First-principles data

Task: estimate the HSE06 result for $\mathrm{V_{In}}$[0] (site 1 of 2) in monoclinic YScIn$_{2}$N$_{4}$ [P2/m, monoclinic] (32-atom supercell, referenced to the pure elements) (remark: doubtful: it includes the strain energy of another functional's geometry).
Answer: formation energy 6.5 eV

Q: What does PET-OMAD-S (machine-learned potential) give for a neutral Ti-on-Ta antisite (site 3 of 3) in Ta3TiC3Si [Cm] (24-atom cell, from the pure elements)?
A: The formation energy is -0.6 eV.

Task: estimate the r²SCAN result for a neutral Zr-on-Mn antisite in MnV2ZrO6 [R3] (40-atom cell, from the pure elements).
Answer: formation energy -3.2 eV

Task: estimate the PET-OMat-S (machine-learned potential) result for $\mathrm{V_{S}}$[0] (site 3 of 4) in monoclinic Mg$_{2}$Pb$_{5}$S$_{7}$ [C2/m, monoclinic] (42-atom supercell, referenced to the pure elements).
Answer: formation energy 2.0 eV

Q: What does r²SCAN give for a neutral Cd-on-Te antisite (site 3 of 3) in Pb2Cd6Se5Te3 [P1] (32-atom cell, from the pure elements)?
A: The formation energy is 2.7 eV.

Task: estimate the HSE06 result for $\mathrm{C_{i}}$[0] in orthorhombic MnTe$_{2}$ [Cmcm, orthorhombic] (24-atom cell, Mn-rich growth conditions) (remark: doubtful: it includes the strain energy of another functional's geometry).
Answer: formation energy 3.8 eV

Q: What does LDA give for $\mathrm{Pt_{S}}$[0] (site 6 of 6) in trigonal HfNbPtS$_{6}$ [P3m1, trigonal] (36-atom supercell, referenced to the pure elements) (remark: doubtful: it includes the strain energy of another functional's geometry)?
A: The formation energy is 2.7 eV.

Q: What does PBEsol give for $\mathrm{O_{i}}$[0] in tetragonal La$_{2}$CdZnAs$_{2}$O$_{2}$ [P$\bar{4}$m2, tetragonal] (32-atom supercell, referenced to the pure elements)?
A: The formation energy is -2.0 eV.

Task: estimate the optB88-vdW result for $\mathrm{V_{Sr}}$[0] in tetragonal SrMg$_{2}$InGe [I4mm, tetragonal] (25-atom supercell, referenced to the pure elements) (remark: doubtful: it includes the strain energy of another functional's geometry).
Answer: formation energy 2.7 eV

Task: estimate the MS2 result for $\mathrm{S_{Se}}$[0] (site 2 of 3) in orthorhombic Zn$_{7}$SSe$_{6}$ [Imm2, orthorhombic] (28-atom supercell, referenced to the pure elements) (remark: doubtful: it includes the strain energy of another functional's geometry).
Answer: formation energy -0.2 eV

Task: estimate the r²SCAN result for $\mathrm{Li_{i}}$[0] in orthorhombic NaLiY$_{2}$F$_{8}$ [Cmcm, orthorhombic] (24-atom supercell, referenced to the pure elements) (remark: doubtful: two programs disagree under PBEsol).
Answer: formation energy 1.2 eV

Task: estimate the MACE-MPA-0 (machine-learned potential) result for $\mathrm{Ru_{Nb}}$[0] in tetragonal Nb$_{2}$RuIr$_{9}$ [P4/mmm, tetragonal] (48-atom supercell, referenced to the pure elements).
Answer: formation energy 2.4 eV